DFT results

| Formula | Symmetry | Case | Theory | Result |
|---|---|---|---|---|
| MgCd3Hg2Te6 | P3m1 | Ag substituting for Cd (site 1 of 3), 1 in 9 | PET-OMat-S (machine-learned potential) | energy of substitution 0.93 eV |
| Ni6Pd (11-20) | No. 166 | 6.3 Å thick film | MACE-MPA-0 (machine-learned potential) | γ_surf 2.38 J m-2 |
| Pd3ZrGe3Si | No. 6 | - | DFT-HSE06 | density of states N(E) averaged over approximately E_F ± 0.4 eV 0.366 states/eV per atom |
| AuSrBa2 | No. 123 | neutral interstitial gold, 32 atoms/cell | r2SCAN+SOC | density of states N(E) averaged over approximately E_F ± 0.4 eV 0.930 states/eV per atom |